Computed values

DFT-r2SCAN run on tetragonal GaZn2Ag2YTe2O12 [I41/acd] finished: calculated band-gap energy = 0.95 eV
DFT-HSE06 run on monoclinic strontium yttrium titanium nitride SrYTiN3 [C2/c] finished: calculated band-gap energy = 3.00 eV
DFT-HSE06 run on Y3TaO7 [C2221] finished: calculated band-gap energy = 5.17 eV
DD-r2SCANH run on cubic lithium magnesium aluminum oxide LiMg6AlO8 [Fm-3m] finished: calculated band-gap energy = 9.13 eV
DFT-HSE06 run on tetragonal NH4ZnF3 [P-4m2] finished: calculated band-gap energy = 6.20 eV
DD-r2SCANH with spin-orbit coupling run on cubic rubidium tantalum oxide RbTaO3 [Fd-3m] finished: calculated band-gap energy = 5.69 eV
DD-r2SCANH with spin-orbit coupling run on rhombohedral ordered Ga0.5Al0.5Te [R3m] finished: calculated band-gap energy = 1.51 eV
DFT-HSE06 run on tetragonal beryllium phosphide Be3P2 [P-421m] finished: calculated band-gap energy = 0.41 eV